Computed values

Calculations on the (100) surface of MgPt5Al2 in I4/mmm (4.0 Å film) with DFT-r2SCAN yield a mean nearest-neighbour distance of 2.517 Å, a distance between the top and bottom atomic planes of the slab of 2.355 Å and a minimum interatomic distance of 2.487 Å.

With DFT-r2SCAN, we obtain for Ge$_{3}$Sn in R$\bar{3}$, rhombohedral an E$_{form}$ of 0.16 eV/atom.